DFT results

Q: What does PBEsol+DMFT give for a (110)-oriented film of SrMnZrN3 (thickness t ≈ 9 Å (ordered-cell indices), Pb substitution at the outermost Sr sites)?
A: The maximum long-time d-shell magnetic moment in the paramagnetic phase is 2.982 μ_B and the largest instantaneous d-shell moment m_inst is 3.305 μ_B.

Task: estimate the PBEsol+DMFT result for CoFe [P4mm, No. 99].
Answer: maximum long-time d-shell magnetic moment in the paramagnetic phase 2.266 μ_B and largest instantaneous d-shell moment m_inst 2.588 μ_B

Task: estimate the PBEsol+DMFT result for a neutral O monovacancy (site 2 of 3) in CoGeO3 [C2/c, No. 15] (simulation box of 40 atoms).
Answer: maximum long-time d-shell magnetic moment in the paramagnetic phase 2.899 μ_B and largest instantaneous d-shell moment m_inst 2.920 μ_B

Q: What does PBEsol+DMFT give for Fe14AlSi [P4/mmm, No. 123]?
A: The maximum long-time d-shell magnetic moment in the paramagnetic phase is 2.259 μ_B and the largest instantaneous d-shell moment m_inst is 2.570 μ_B.

Q: What does PBEsol+DMFT give for Y2CoAl4Ge2 [I4/mmm, No. 139]?
A: The maximum long-time d-shell magnetic moment in the paramagnetic phase is 0.007 μ_B, the largest instantaneous d-shell moment m_inst is 1.296 μ_B and the QP mass enhancement is 1.044.

Q: What does PBEsol+DMFT give for TaWV2Se8 [Imm2, No. 44]?
A: The maximum long-time d-shell magnetic moment in the paramagnetic phase is 0.622 μ_B and the largest instantaneous d-shell moment m_inst is 1.891 μ_B.

Task: estimate the PBEsol+DMFT result for ilmenite-type NiTiO3 (remark: not the ground state).
Answer: maximum long-time d-shell magnetic moment in the paramagnetic phase 1.837 μ_B and largest instantaneous d-shell moment m_inst 1.883 μ_B

Q: What does PBEsol+DMFT give for Mn-site Re (next to 6 Al and 6 Mn) in γ2-Mn5Al8 [R3m, No. 160] (on 1 of 10 sublattice sites)?
A: The maximum long-time d-shell magnetic moment in the paramagnetic phase is 2.289 μ_B and the largest instantaneous d-shell moment m_inst is 2.853 μ_B.

Q: What does PBEsol+DMFT give for the (001) surface of FeGeO3 clinopyroxene [C2/c] (7.5 Å film)?
A: The maximum long-time d-shell magnetic moment in the paramagnetic phase is 3.879 μ_B and the largest instantaneous d-shell moment m_inst is 3.896 μ_B.

Q: What does PBEsol+DMFT give for MnAl6Si2 [P-62m]?
A: The maximum long-time d-shell magnetic moment in the paramagnetic phase is 0.342 μ_B, the largest instantaneous d-shell moment m_inst is 1.867 μ_B and the QP mass enhancement is 1.208.

Task: estimate the PBEsol+DMFT result for CrPS4 [C2/m, No. 12].
Answer: maximum long-time d-shell magnetic moment in the paramagnetic phase 3.095 μ_B and largest instantaneous d-shell moment m_inst 3.304 μ_B

Q: What does PBEsol+DMFT give for Hf-site Ti (next to 4 Se and 2 Te) in Hf3ZrSe5Te3 [P1, No. 1] (on 1 of 6 sublattice sites)?
A: The maximum long-time d-shell magnetic moment in the paramagnetic phase is 0.063 μ_B and the largest instantaneous d-shell moment m_inst is 1.409 μ_B.

Task: estimate the PBEsol+DMFT result for D019 MoCo3.
Answer: maximum long-time d-shell magnetic moment in the paramagnetic phase 0.265 μ_B and largest instantaneous d-shell moment m_inst 1.770 μ_B

Task: estimate the PBEsol+DMFT result for Ni-site Co (site 1 of 4) in IrPt4Ni7 [P-3m1, No. 164] (14.3% Co doping).
Answer: maximum long-time d-shell magnetic moment in the paramagnetic phase 1.499 μ_B and largest instantaneous d-shell moment m_inst 1.887 μ_B

Q: What does PBEsol+DMFT give for Co5Si3 [P63/mcm]?
A: The maximum long-time d-shell magnetic moment in the paramagnetic phase is 0.369 μ_B and the largest instantaneous d-shell moment m_inst is 1.407 μ_B.

Q: What does PBEsol+DMFT give for a neutral Ga-on-Rh antisite defect (site 1 of 2) in MnRh2Ga4 [P4/mmm, No. 123] (simulation box of 28 atoms)?
A: The maximum long-time d-shell magnetic moment in the paramagnetic phase is 2.835 μ_B and the largest instantaneous d-shell moment m_inst is 3.161 μ_B.

Q: What does PBEsol+DMFT give for Bi-site Sb in NiPtBi2O8 [P2/m, No. 10] (on 1 of 4 sublattice sites)?
A: The maximum long-time d-shell magnetic moment in the paramagnetic phase is 1.784 μ_B and the largest instantaneous d-shell moment m_inst is 1.852 μ_B.

Task: estimate the PBEsol+DMFT result for Rh2MnSe6 [P-1, No. 2].
Answer: maximum long-time d-shell magnetic moment in the paramagnetic phase 1.868 μ_B, largest instantaneous d-shell moment m_inst 2.488 μ_B and QP mass enhancement 2.926

Task: estimate the PBEsol+DMFT result for a neutral Fe-on-Ga antisite in Sc3FeGa3Sn2 [P-62m] (27-atom cell).
Answer: maximum long-time d-shell magnetic moment in the paramagnetic phase 1.903 μ_B and largest instantaneous d-shell moment m_inst 2.393 μ_B

Task: estimate the PBEsol+DMFT result for CuAg3Au4O8 [Pm, No. 6].
Answer: maximum long-time d-shell magnetic moment in the paramagnetic phase 0.007 μ_B, largest instantaneous d-shell moment m_inst 0.300 μ_B and QP mass enhancement 1.000

Task: estimate the PBEsol+DMFT result for Fe2CoPt(100) [I-4m2, No. 119] (t_film = 5.4 Å).
Answer: maximum long-time d-shell magnetic moment in the paramagnetic phase 2.731 μ_B and largest instantaneous d-shell moment m_inst 2.879 μ_B

Task: estimate the PBEsol+DMFT result for Al-site Ti in Zr3AlC2 MAX phase [P63/mmc, No. 194] (on 1 of 6 sublattice sites).
Answer: maximum long-time d-shell magnetic moment in the paramagnetic phase 0.315 μ_B and largest instantaneous d-shell moment m_inst 1.709 μ_B

Q: What does PBEsol+DMFT give for FeCo4Ga3 [P4/mmm]?
A: The maximum long-time d-shell magnetic moment in the paramagnetic phase is 2.555 μ_B and the largest instantaneous d-shell moment m_inst is 2.771 μ_B.

Q: What does PBEsol+DMFT give for Mg2Co2Si [P4/mbm, No. 127]?
A: The maximum long-time d-shell magnetic moment in the paramagnetic phase is 0.160 μ_B, the largest instantaneous d-shell moment m_inst is 1.316 μ_B and the QP mass enhancement is 1.348.

Task: estimate the PBEsol+DMFT result for Fe5Al2Si [Fmmm, No. 69].
Answer: maximum long-time d-shell magnetic moment in the paramagnetic phase 2.055 μ_B and largest instantaneous d-shell moment m_inst 2.421 μ_B

Q: What does PBEsol+DMFT give for a (010)-oriented film of Cr2O3 (roughly 8 angstroms thick) (remark: not the ground state)?
A: The maximum long-time d-shell magnetic moment in the paramagnetic phase is 2.888 μ_B and the largest instantaneous d-shell moment m_inst is 3.029 μ_B.

Task: estimate the PBEsol+DMFT result for MgHfFe4 [F-43m].
Answer: maximum long-time d-shell magnetic moment in the paramagnetic phase 1.007 μ_B and largest instantaneous d-shell moment m_inst 2.000 μ_B

Task: estimate the PBEsol+DMFT result for Fe substituting for Ni in LaIr3Ni2 [P6/mmm] (1 in 12).
Answer: maximum long-time d-shell magnetic moment in the paramagnetic phase 2.002 μ_B and largest instantaneous d-shell moment m_inst 2.462 μ_B

Q: What does PBEsol+DMFT give for a (100)-oriented film of Fe3Ir (film thickness ca. 8 Å, {0001} surface in the underlying hexagonal setting)?
A: The maximum long-time d-shell magnetic moment in the paramagnetic phase is 1.695 μ_B, the largest instantaneous d-shell moment m_inst is 2.383 μ_B and the QP mass enhancement is 2.741.

Q: What does PBEsol+DMFT give for CaCu2O3 [Pmmn]?
A: The maximum long-time d-shell magnetic moment in the paramagnetic phase is 0.820 μ_B and the largest instantaneous d-shell moment m_inst is 0.929 μ_B.

Task: estimate the PBEsol+DMFT result for CoCuAl3(11-20) [R3m, No. 160] (t_film = 5.5 Å).
Answer: maximum long-time d-shell magnetic moment in the paramagnetic phase 1.144 μ_B, largest instantaneous d-shell moment m_inst 1.650 μ_B and QP mass enhancement 2.345

Q: What does PBEsol+DMFT give for Al-site Ga (13-fold site) in Mn2FeAl3 [P4/mmm, No. 123] (on 1 of 12 sublattice sites)?
A: The maximum long-time d-shell magnetic moment in the paramagnetic phase is 2.630 μ_B and the largest instantaneous d-shell moment m_inst is 3.019 μ_B.